The reaction Ge2H6(g) → Ge2H5* + H* (dissociative adsorption) at the two atoms of the upper terrace's last dimer (bare Si and bare Si) on clean Si(001)-(2×1) terraces separated by rebonded SB steps (4.73 nm² cell) was studied in transition-state theory on rev-vdW-DF2//r2SCAN+rVV10 (remark: r2SCAN+rVV10 missed its lab check on barriers; the steps were kept buckled, though a level form with spins is lower in some methods), where its common logarithm of the rate constant in s⁻¹ for the adsorbed reactant to cross the barrier at 800 °C equals 9.9 and its common logarithm of the rate constant in s⁻¹ for the adsorbed reactant to cross the barrier at 1000 °C equals 10.2. the intermediate in the aqueous oxidation of the Si-H bond of SiH2(GeH3)-H (a cluster model of SiGe) by H2O2 with HF (3 further explicit waters, etchant at 1 mol/L, its parts already together, multistep oxidation; at this point: adduct) was studied in ωB97M-V/SMD//B3LYP-D4, where its WBI of the Si–H bond to the leaving group equals 0.89, its IAO charge on the central Si atom equals 0.63 e, its IAO partial charge of the leaving hydrogen atom equals -0.18 e and its Wiberg bond index (WBI) for the new Si-O bond equals 0.30.